Calculated properties

CuInSiS4 (space group No. 82) | optB88-vdW (remark: without LO-TO splitting) | maximum zone-center phonon frequency (no LO-TO splitting): 500 cm-1
L12 MnZn3 | MACE-MPA-0 (machine-learned potential) (remark: not the ground state; without LO-TO splitting) | maximum zone-center phonon frequency (no LO-TO splitting): 196 cm-1